{"compound": "Rh(CH2CHCH2)(CO)2(a) → Rh(CO)2(a) + CH2CHCH2(a) on hydrogen-precovered rhodium (111) at 9.9 H nm⁻²", "system": "1.01 nm² surface supercell", "method": "rev-vdW-DF2", "remark": "the barrier may be too high, as the path starts above the reactants' lowest state", "Rh-C distance in the transition state (breaking bond) [Å]": 3.10, "magnitude of the transition state's imaginary frequency (rigid slab) [cm-1]": 54, "net Bader charge on the adsorbate in the transition state [e]": -0.23, "zero-point correction to the forward barrier [eV]": -0.05}
{"compound": "otherwise hydrogen-covered silicon (110) face", "system": "band of the symmetric Si-Cl stretch of Cl bonded to Si (mixed with the Si-Si stretch of Si bonded to three Cl and Si; the higher in wavenumber of 2 such; one mode per cell) at the reacting site after the step SiCl4(g) → SiCl3* + Cl* (at two bonded surface atoms (bare Si and bare Si)), 1.3 nm² supercell", "method": "rev-vdW-DF2", "remark": "the product may have lower forms", "harmonic wavenumber [cm-1]": 509}
{"compound": "fluorinated α-Al2O3 (0001) surface with an F coverage of 10.2 nm⁻²", "system": "reaction Al* + 3 F* + CH3SH(g) → Al vacancy + AlF2(SCH3)(g) + HF(g) at a top Al atom (originally bonded to 3 F and 3 O), rebuilt surface geometry, in-plane cell area 1.37 nm²", "method": "HSE06-D3(BJ)//r2SCAN+rVV10", "remark": "r2SCAN+rVV10 missed its lab check on which materials etch; the surface has many rebuilt forms, and lower ones may exist", "overall reaction energy per atom removed [eV]": 5.19}
{"compound": "amorphous InGaZnO_x (In/Ga/Zn molar ratio 2/1/3)", "system": "In atom (bonded to 5 O; 3.66 Å from the defect) at interstitial H (charge +1; as a hydroxyl; nearest metals Zn at 2.4 Å, In at 2.7 Å, In at 2.7 Å, Zn at 2.9 Å and Zn at 3.0 Å)", "method": "r2SCAN", "remark": "not checked against measurements; a learned potential made the glass; without the cell's charged background, about 0.2 eV higher per unit of positive charge; with the core hole its sign may differ", "initial-state In 1s binding-energy shift (relative to its element's mean in the defect-free film) [eV]": 0.03, "initial-state In 1s binding-energy shift (relative to the same atom without the defect) [eV]": 0.14}
{"compound": "2H-aluminium nitride", "system": "Ge substitutional on Al paired with an O substitutional on N, charge +1, spin 1/2, about Cs symmetry, nucleus: Al with 1 O at 1.84 Å and 3 N at 1.86 to 1.89 Å, 3.3 Å from the atom with the most spin", "method": "HSE06", "remark": "this charge is never the stable one", "quadrupole coupling eQVzz/h of ²⁷Al [MHz]": 10.4, "field-gradient asymmetry η": 0.30, "net spin on the atom (in its Voronoi cell) [electrons]": 0.001, "net s spin on the atom (in its PAW sphere) [electrons]": -0.001}
{"compound": "α-quartz silicon(IV) oxide", "space_group": "P3221", "system": "Hf substitutional on Si paired with a Sn substitutional on Si, charge -1, spin 1/2, about C1 symmetry, nucleus: Hf with 4 O at 1.87 to 1.94 Å, part of the defect, 3.49 Å from the atom with the most spin", "method": "DD-PBE0 on HSE06 geometries", "remark": "a lower, rearranged state exists; the isotropic part lacks core polarization", "isotropic ¹⁷⁷Hf hyperfine coupling a [MHz]": 5.87, "axial ¹⁷⁷Hf hyperfine coupling b (A∥ = a + 2b) [MHz]": 0.19}
{"compound": "Si0.5Ge0.5(100) dimer row with OH on Si and H on Ge in every dimer, alternating side to side", "system": "band of the bend of GeH bonded to Ge and two Si (2 modes per cell) at the reacting site before the step O-H* + SiMe3(NMe2) → O-SiMe3* + HNMe2, 1.2 nm² supercell", "method": "rev-vdW-DF2", "remark": "one random arrangement of the alloy", "harmonic wavenumber (intensity-weighted mean) [cm-1]": 531}
{"compound": "initially clean asymmetric-dimer Ge(100)-p(2×2) with Cl added to a coverage of 6.3 × 10¹⁴ atoms/cm²", "system": "recoil ejection of GeCl from the surface, single 6.591 eV recoil event, entire GeCl fragment knocked perpendicularly away from the surface, initially held by 3 Ge–Ge bonds with its Ge atom 2.03 Å lower than the highest atom, lateral cell area 1.28 nm², 0 K", "method": "r2SCAN molecular dynamics", "greatest force pulling the GeCl back [eV/Å]": 3.54, "rise of the GeCl at the greatest force [Å]": 0.950, "angle of its flight from the normal (as the GeCl comes clear) [degrees]": 12, "kinetic energy of its lateral motion (as the GeCl comes clear) [eV]": 0.03, "kinetic energy of its rotation and vibration (as the GeCl comes clear) [eV]": 0.19, "kinetic energy of the slab (as the GeCl comes clear) [eV]": 0.66}
{"compound": "amorphous InGaZnO_x (In/Ga/Zn molar ratio 3/1/1)", "system": "O atom (bonded to 4 In; 3.22 Å from the defect) at an O vacancy holding two H (charge +2; as one H on metal and a hydroxyl; the missing O was bonded to 1 In and 2 Ga; nearest metals Ga at 1.9 Å, Ga at 2.2 Å, In at 2.8 Å, In at 3.4 Å and In at 3.5 Å)", "method": "HSE06 on r2SCAN geometries", "remark": "such values missed their lab check; a learned potential made the glass", "quadrupole coupling C_Q of ¹⁷O [MHz]": 1.85}
{"compound": "the gas-phase dissociation Ni(EtCp)H → Ni(EtCp) + H", "method": "CCSD(T)//ωB97X-D3(BJ)", "remark": "not checked against measurements", "bond dissociation energy at 0 K [eV]": 2.83}
{"compound": "the reaction H2* → 2 H* on Ru(10-15) precovered with 1.8 chd per nm²", "system": "1.69 nm² cell, chd: 1,3-cyclohexadiene", "method": "optB88-vdW//rev-vdW-DF2", "remark": "the same calculation in rev-vdW-DF2 missed its lab check on clean surfaces' barriers; the clean surface's cell may differ in width", "energy of the transition state less that on the clean surface, both relative to the gas [eV]": -0.04}
{"compound": "CdS (cadmium monosulfide)", "space_group": "F-43m", "system": "decohesion between adjacent (111) planes, cleaved between atomic layers 2.54 Å apart, one surface Cd-terminated and the other S-terminated", "method": "r2SCAN", "traction (at a rigid opening of 0.15 Å) [GPa]": 6.88, "traction (at a rigid opening of 0.3 Å) [GPa]": 10.5, "traction (at a rigid opening of 0.45 Å) [GPa]": 12.1, "traction (at a rigid opening of 0.6 Å) [GPa]": 12.6, "traction (at a rigid opening of 0.8 Å) [GPa]": 12.2, "traction (at a rigid opening of 1.05 Å) [GPa]": 10.8}